DFT results

barium magnesium silicide (Ba2Mg3Si4) (#12), (001) slab, outermost layer Si, subsurface Ba by DFT-r2SCAN => outer atoms move out from slab middle (Si) -0.03 Å
Tl2Zr3OF12(10-14) slab (#166), outermost layer half a plane of F, subsurface half a plane of F and F by DFT-r2SCAN => outer atoms move out from slab middle (F) 0.04 Å
Y2(CN2)3 (C2/m), (010) surface, ending in Y2(CN2)3 over Y2(CN2)3 by DFT-r2SCAN => outer atoms move out from slab middle (Y) -0.18 Å
barium manganese bismuth fluoride (BaMnBiF) (#129), (103) slab, outermost layer Ba, subsurface MnBiF by r2SCAN+rVV10 => outer atoms move out from slab middle (Ba) -0.30 Å
cubic nickel diphosphide(111) slab (#205), outermost layer 3 P, subsurface P by DFT-r2SCAN => outer atoms move out from slab middle (P) -0.45 Å
Zr3Fe intermetallic (#12), (20-1) slab, outermost layer Zr, subsurface ZrFe by DFT-r2SCAN => outer atoms move out from slab middle (Zr) -0.47 Å
iridium germanide (IrGe2) (#12), (001) slab, outermost layer Ge, subsurface Ir by DFT-r2SCAN => outer atoms move out from slab middle (Ge) -0.10 Å
palladium tin arsenide (Pd5SnAs) (#123), (112) slab, outermost layer 2 Pd, subsurface PdSnAs by DFT-r2SCAN => outer atoms move out from slab middle (Pd) -0.11 Å
hafnium tin sulfide (Hf3Sn2S8) (#12), (100) slab, outermost layer Sn, subsurface 4 S by DFT-r2SCAN => outer atoms move out from slab middle (Sn) -0.98 Å
MoSi2-type Ti2Pd(103) slab, outermost layer Ti2Pd, subsurface Ti2Pd by DFT-r2SCAN => outer atoms move out from slab middle (Ti) -0.01 Å, outer atoms move out from slab middle (Pd) -0.18 Å
Sc3AlO6 (R-3), (11-20) surface, ending in half a plane of Sc over O by DFT-r2SCAN => outer atoms move out from slab middle (Sc) -0.23 Å
Cu2V2O7 (P-1), (001) surface, ending in Cu over O by DFT-r2SCAN => outer atoms move out from slab middle (Cu) -1.03 Å
scandium iron silicide (ScFeSi) (#62), (101) slab, outermost layer ScSi, subsurface Sc by DFT-r2SCAN => outer atoms move out from slab middle (Sc) -0.07 Å, outer atoms move out from slab middle (Si) -0.11 Å
SrSn3 intermetallic (#166), (0001) slab, outermost layer Sr, subsurface 3 Sn by DFT-r2SCAN => outer atoms move out from slab middle (Sr) -0.09 Å
potassium gold antimonide (K2AuSb) (#63), (310) slab, outermost layer Sb, subsurface 2 K by r2SCAN+rVV10 => outer atoms move out from slab middle (Sb) -0.05 Å
Ba3Mo2O2(PO4)4(01-1) slab (#2), outermost layer O (out of BaO2P), subsurface O, BaOP (out of BaO2P) and 2 O by r2SCAN+U => outer atoms move out from slab middle (O) -0.34 Å
Fe2RhPt intermetallic (#123), (111) slab, outermost layer Fe2RhPt, subsurface Fe2RhPt by DFT-r2SCAN => outer atoms move out from slab middle (Rh) -0.08 Å, outer atoms move out from slab middle (Pt) -0.04 Å, outer atoms move out from slab middle (Fe) 0.01 Å
silver chromium tin sulfide (AgCrSnS4) (#74), (110) slab, outermost layer half a plane of Ag, subsurface S by DFT-r2SCAN => outer atoms move out from slab middle (Ag) -0.93 Å
BaAgSeF(102) slab (#129), outermost layer AgF, subsurface Se by DFT-r2SCAN => outer atoms move out from slab middle (Ag) -0.49 Å, outer atoms move out from slab middle (F) -0.04 Å
Y3Co intermetallic (#62), (100) slab, outermost layer 2 Y, subsurface Co by DFT-r2SCAN => outer atoms move out from slab middle (Y) -0.25 Å
indium gallium antimonide (InGa2Sb3) (#9), (010) slab, outermost layer InGaSb, subsurface Sb by r2SCAN+rVV10 => outer atoms move out from slab middle (In) -0.50 Å, outer atoms move out from slab middle (Ga) -0.55 Å, outer atoms move out from slab middle (Sb) 0.25 Å
M-diniobium pentoxide(110) slab, outermost layer 4 O, subsurface 3 O by DFT-r2SCAN => outer atoms move out from slab middle (O) -0.04 Å
sodium phosphide (NaP15) (#2), (001) slab, outermost layer P, subsurface 2 P, 2 P, P and P by r2SCAN+rVV10 => outer atoms move out from slab middle (P) 0.02 Å
calcium cobalt nitride (CaCoN) (#131), (101) slab, outermost layer half a plane of Co, subsurface Ca by DFT-r2SCAN => outer atoms move out from slab middle (Co) -0.41 Å